Computed values

hexagonal La8Ga7Si9 [P-6m2]; r2SCAN+rVV10; shear modulus G 46 GPa; tensile modulus 117 GPa
cubic Ti6Ni16Si7 [Fm-3m]; r2SCAN; shear modulus G 116 GPa; tensile modulus 295 GPa
triclinic Cs4Hf3O7(O2) [P-1]; r2SCAN; shear modulus G 20 GPa; tensile modulus 52 GPa
cubic PbBi2Si3O9(TeO3) [P213]; r2SCAN; shear modulus G 52 GPa; tensile modulus 123 GPa
orthorhombic CuSeO3 [Pbca]; r2SCAN+U; shear modulus G 33 GPa; tensile modulus 84 GPa
Mg2Zr3N5 [I4/mmm]; r2SCAN+rVV10; shear modulus G 166 GPa; tensile modulus 400 GPa
orthorhombic WSeS [Pnnm]; r2SCAN+D4; shear modulus G 37 GPa; tensile modulus 91 GPa
rhombohedral Mn3FeSi4 [R3]; r2SCAN; shear modulus G 113 GPa; tensile modulus 282 GPa
cubic Laves phase CuBe2; r2SCAN+rVV10; shear modulus G 143 GPa; tensile modulus 324 GPa
orthorhombic AlSiCN [Pmn21]; r2SCAN; shear modulus G 162 GPa; tensile modulus 391 GPa
Ti5ON4 [I4/m]; r2SCAN; shear modulus G 179 GPa; tensile modulus 442 GPa
rhombohedral AlSi2C2N [R3m]; r2SCAN; shear modulus G 170 GPa; tensile modulus 406 GPa
double perovskite Ba2MgWO6 [Fm-3m]; r2SCAN; shear modulus G 82 GPa; tensile modulus 205 GPa
cubic AcPtAs [P213]; r2SCAN; shear modulus G 15 GPa; tensile modulus 41 GPa
tetragonal Ta2B [I4/mcm]; r2SCAN; shear modulus G 194 GPa; tensile modulus 466 GPa
monoclinic Hg3Zn5Se8 [Pm]; r2SCAN; shear modulus G 22 GPa; tensile modulus 58 GPa
tetragonal TaPd2Pt [I4/mmm]; r2SCAN; shear modulus G 98 GPa; tensile modulus 259 GPa
orthorhombic ZrGe2 [Cmcm]; r2SCAN; shear modulus G 78.8 GPa; tensile modulus 193 GPa
BiScSe3 [R3m]; r2SCAN; shear modulus G 16 GPa; tensile modulus 40 GPa
triclinic InGaAl5Sb5As2 [P1]; r2SCAN; shear modulus G 34 GPa; tensile modulus 85 GPa
hexagonal RbBaBi [P-62m]; r2SCAN; shear modulus G 10 GPa; tensile modulus 25 GPa
triclinic CuHfZr3Ta3O16 [P1]; r2SCAN; shear modulus G 83.1 GPa; tensile modulus 218 GPa
K2Se3 [Cmc21]; r2SCAN+rVV10; shear modulus G 12 GPa; tensile modulus 30 GPa
monoclinic PbTi2GeW2O12 [Pc]; r2SCAN; shear modulus G 64 GPa; tensile modulus 163 GPa
orthorhombic Mg3Zr4N7 [Cmmm]; PBEsol; shear modulus G 152 GPa; tensile modulus 369 GPa
B31 NiSi; r2SCAN; shear modulus G 93 GPa; tensile modulus 239 GPa [experiment: NiSi (Pnma): Young's modulus = 132 GPa (average for polycrystalline thin film)]
tetragonal LiBSe2 [I-42d]; r2SCAN+rVV10; shear modulus G 31 GPa; tensile modulus 80 GPa
V2W2O11 [P212121]; r2SCAN+U; shear modulus G 51 GPa; tensile modulus 112 GPa
Ta2ReMn [Fm-3m]; r2SCAN+rVV10; shear modulus G 139 GPa; tensile modulus 357 GPa
cubic ScNi [Pm-3m]; r2SCAN+rVV10; shear modulus G 50 GPa; tensile modulus 132 GPa
IrSbAs [P21/c]; r2SCAN+rVV10; shear modulus G 99 GPa; tensile modulus 245 GPa
tetragonal ZrTiN2 [I41/amd]; r2SCAN; shear modulus G 169 GPa; tensile modulus 420 GPa